{"compound": "indium substituting for hafnium near the interface of amorphous HfO2 on amorphous InGa3Zn2O8", "system": "1.4 Å into the amorphous HfO2 from interface 2, at a site bonded to 6 O", "method": "HSE", "remark": "one site in one model; a metastable level; involves a charge at which the stack's own anions bond to each other; not converged with the cell's size; this method missed its lab check", "transition level above valence band of amorphous InGa3Zn2O8 (+1/0) [eV]": 1.40, "transition level below conduction band of amorphous InGa3Zn2O8 (+1/0) [eV]": 1.46, "transition level above valence band of amorphous HfO2 (+1/0) [eV]": 1.33, "transition level below conduction band of amorphous HfO2 (+1/0) [eV]": 4.23}
{"compound": "substitutional carbon (C_O) with additional hydrogen near the a-Al2O3/a-InGa3Zn2O8 heterointerface", "system": "1.0 Å into the amorphous InGa3Zn2O8 from interface 1", "method": "HISS", "remark": "one site in one model; the glass itself may hold the carrier; the passivant doesn't stay bonded at the defect; includes a wider rearrangement of the stack; an unsure charge correction; its depth differs with its charge; the same calculation in HSE06 missed its lab check", "transition level above valence band of amorphous InGa3Zn2O8 (+7/-1) [eV]": 3.49}